Calculated properties

We ran hybrid DFT (HSE06) on the (100) face of CaCu4Zn4 intermetallic in I4/m (8.2 Å thick film) and found that its density of states within about 0.2 eV of the Fermi level is 0.285 states/eV per atom.
We ran DFT (r2SCAN) on the iron hafnium silicide Fe2Hf3Si4 in C2/m and found that its shortest distance between two atoms is 2.222 Å.
When the (100) face of La2Rh2Pd intermetallic in P4/mbm (11.0 Å thick film) is calculated with rev-vdW-DF2, the density of states within about 0.2 eV of the Fermi level is 0.423 states/eV per atom.
When neutral antisite Fe on the Pt sublattice (FePt) in Mn2FePt2Ni7 intermetallic in Cmmm (24-atom supercell, elemental reference states) is calculated with DFT (r2SCAN), the formation energy is 0.93 eV.
We ran DFT-PBEsol on a neutral vacancy on the Br sublattice (VBr) (site 6 of 6) in rubidium silver bromide RbAg3Br6 in P1 (30-atom supercell, elemental reference states) (remark: doubtful: a reported test of magnetic order or of stability may not show what is said of it) and found that its formation energy is 0.80 eV.
When Mg incorporated on the Zn sublattice (MgZn) in zinc-blende ZnS in F-43m (1 out of 16) is calculated with DFT-PBEsol, the computed widest gap near the Fermi level is 2.142 eV and the computed gap between filled and empty levels is 2.142 eV. When undoped ZnS (sphalerite, F-43m) is measured, the band gap is 3.6 eV (at Γ).
We ran DFT-PBEsol on Ga incorporated on the Ge sublattice (GaGe) (6-fold site) in uranium copper germanide U3Cu4Ge4 in C2/m (1 out of 12) and found that its density of states within about 0.4 eV of the Fermi level is 1.613 states/eV per atom, its spin polarisation near the Fermi level is 73.54 %, its net spin moment of the cell is 20.94 μB and its largest spin moment on one atom is 1.976 μB.
We ran r²SCAN+D3(BJ) on Te2As2Se in R-3m and found that its formation energy is -0.04 eV per atom.